Calculated properties

DFT-PBEsol run on CuIn2Sn2 in C2/c finished: D(E) averaged from about 0.2 eV below to about 0.2 eV above EF = 0.400 states/eV per atom
hybrid DFT (HSE06) run on Ag2ClF2 in Fddd, (001) surface, 7.1 Å film finished: D(E) averaged from about 0.2 eV below to about 0.2 eV above EF = 0.292 states/eV per atom